{"compound": "Hf6CoGa2", "space_group": "P-62m", "system": "Mo substituting for Hf (13-fold site), 5.56% Mo", "method": "DFT-r2SCAN", "density of states N(E) averaged over approximately E_F ± 0.4 eV [states/eV per atom]": 0.868}
{"compound": "tetragonal HgCd2(0 0 1)", "space_group": "I4/mmm", "system": "t_film = 17.3 Å", "method": "DFT-r2SCAN", "remark": "doubtful", "density of states N(E) averaged over approximately E_F ± 0.2 eV [states/eV per atom]": 0.424}
{"compound": "tetragonal Mn4N3", "space_group": "I4/mmm", "method": "PBEsol+DMFT", "largest long-lived d-shell local moment in the paramagnetic state [Bohr magnetons]": 4.048, "largest instantaneous d-shell moment m_inst [Bohr magnetons]": 4.176}
{"compound": "cubic Ca2PdO4", "space_group": "Fd-3m", "method": "DFT-PBEsol", "density of states N(E) averaged over approximately E_F ± 0.4 eV [states/eV per atom]": 1.021, "highest Gamma-point phonon wavenumber of the calculated cell [cm-1]": 579.8}
{"compound": "MnCo2Ge", "space_group": "P4/mmm", "method": "DFT-PBEsol", "spin polarization ratio near the Fermi energy [%]": 48.22, "G_H [GPa]": 93.53, "VRH Young's modulus [GPa]": 245.9, "elastic constant C11 [GPa]": 360.1, "elastic constant C12 [GPa]": 107.3, "elastic constant C13 [GPa]": 193.9}
{"compound": "triclinic AuSb2F12", "space_group": "P-1", "system": "neutral H interstitial, 30-site supercell, all Δμ = 0 relative to the elemental phases", "method": "DFT (LDA)", "remark": "doubtful: it includes the strain energy of another functional's geometry", "formation enthalpy [eV]": -2.04}
{"compound": "ScHfAg", "space_group": "Pnma", "system": "(001) surface, 18.1 Å film", "method": "WC", "electron work function [eV]": 3.83}
{"compound": "NiCuAl4", "space_group": "P-3m1", "system": "(10-10) surface, 9.8 Å film", "method": "rev-vdW-DF2", "theoretical E_gap [eV]": 0.00}